Calculations on V$_{\mathrm{Au}}^{×}$ in CaAu (No. 63) (24-atom cell) with OFR2 yield an electronic DOS in a window of about ±0.4 eV centered on the Fermi energy of 0.539 states/eV per atom. Calculations on In$_{\mathrm{Ca}}^{×}$ in SrCaPd$_{4}$In$_{2}$ (No. 187) (32-atom cell, from the pure elements) with GGA-PBEsol (remark: doubtful) yield a formation energy of 1.0 eV. With GGA-PBEsol, we obtain for CsCdBiBr$_{6}$(11-20) (No. 149) (3.6 Å film) a calculated energy gap of 2.6 eV. Calculations on Mg2Cd3ZnSe6 (Cm) with GGA-PBEsol yield a calculated largest E$_{g}$ near the Fermi energy of 1.171 eV and a calculated energy gap between occupied and unoccupied states of 1.171 eV. Calculations on H$_{\mathrm{N}}$ (site 2 of 4) in Ti$_{7}$NbN$_{8}$ (No. 166) (12.5% H) with r²SCAN+D3(BJ) yield an electronic DOS in a window of about ±0.4 eV centered on the Fermi energy of 0.375 states/eV per atom. Calculations on TlCdAsBr$_{6}$(11-20) (No. 149) (10.4 Å film) with HSE yield a surface energy γ of 0.0 J/m^2. With HSE06+D3(BJ), we obtain for SiGeS$_{4}$ (No. 88) a m$_{h}$* (harmonic average over directions) of 0.915 m₀. With r²SCAN, we obtain for V$_{\mathrm{Br}}^{×}$ in a sheet of PtSe$_{2}$Br$_{2}$ (20-atom cell) (remark: doubtful) a valence band maximum below the vacuum level of 6.4 eV. Calculations on Ta$_{3}$Nb$_{2}$W$_{5}$(110) (No. 10) (7.1 Å film) with GGA-PBEsol (remark: doubtful) yield an electronic DOS in a window of about ±0.2 eV centered on the Fermi energy of 0.959 states/eV per atom. Calculations on a neutral As-on-Zn antisite in CaZnAsH (R-3m) (56-atom cell) with r²SCAN yield a calculated largest E$_{g}$ near the Fermi energy of 0.341 eV and a calculated energy gap between occupied and unoccupied states of 0.319 eV. With PET-MAD-S 1.6+D3(BJ) (machine-learned potential), we obtain for BaSrPbV$_{2}$O$_{8}$ (No. 160) a maximum zone-centre vibrational frequency of the computational cell of 896.9 cm^-1. Calculations on Ni$_{\mathrm{Co}}$ in ZnCo$_{2}$O$_{4}$ (No. 141) (1 in 8) with GGA-PBEsol yield a net spin magnetic moment per cell of 0.998 Bohr magnetons and a maximum site-projected spin moment of 0.808 Bohr magnetons. Calculations on V$_{\mathrm{Ni}}^{×}$ (next to 8 Fe and 4 Pt) in Fe$_{3}$CoPt$_{2}$Ni$_{2}$ (No. 47) (32-atom cell) with r²SCAN yield an average outward displacement of the defect's nearest neighbors of -0.005 angstrom and a greatest distance moved by any host atom of 0.088 angstrom. With GGA-PBEsol, we obtain for the (110) surface of Mn2Fe2PdNi3 (P4/mmm) (3.7 Å film) a ⟨d$_{NN}$⟩ of 2.411 angstrom, a film thickness (nucleus to nucleus) of 2.104 angstrom and a shortest interatomic distance d$_{min}$ of 2.327 angstrom. With GGA-PBEsol, we obtain for TaMo$_{2}$CrN$_{2}$ (No. 99) an electronic DOS in a window of about ±0.4 eV centered on the Fermi energy of 0.479 states/eV per atom, a spin polarisation near the Fermi level of 21.86 % and a maximum site-projected spin moment of 1.799 Bohr magnetons. Calculations on K$_{2}$YSbTe$_{4}$ (No. 10) with HSE yield a calculated largest E$_{g}$ near the Fermi energy of 1.697 eV and a calculated energy gap between occupied and unoccupied states of 1.697 eV. With GGA-PBEsol, we obtain for Zr$_{2}$MoGe$_{2}$ (No. 127) a bulk modulus of 166 GPa. With r²SCAN, we obtain for In$_{2}$Al$_{2}$SeS$_{3}$ (No. 8) a V/N of 27 Å³/atom. Calculations on H$_{\mathrm{i}}^{×}$ in Co$_{6}$ZrSi$_{4}$ (No. 187) (33-atom cell, from the pure elements) with GGA-PBEsol yield a formation energy of 0.3 eV. With GGA-PBEsol, we obtain for Sn_Fe in W2FeLiO8 (C2/c, no. 15) (1 in 4) (remark: not the ground state; doubtful: two programs disagree under PBEsol) a substitution energy E$_{sub}$ of -1.4 eV. Calculations on Ru$_{2}$Co$_{3}$(001) (No. 71) (12.6 Å film) with HISS (remark: doubtful: it includes the strain energy of another functional's geometry) yield a surface energy γ of 2.0 J/m^2. Calculations on MgIn$_{2}$(001) (No. 15) (20.6 Å film) with vdW-DF3-opt2 (remark: doubtful: it includes the strain energy of another functional's geometry) yield a surface energy γ of 0.6 J/m^2. Calculations on a sheet of GeTe with HISS (remark: doubtful) yield a valence band maximum below the vacuum level of 6.1 eV. With LDA, we obtain for In$_{\mathrm{Al}}$ in V$_{3}$Al (No. 223) (25% In) an electronic DOS in a window of about ±0.4 eV centered on the Fermi energy of 1.394 states/eV per atom.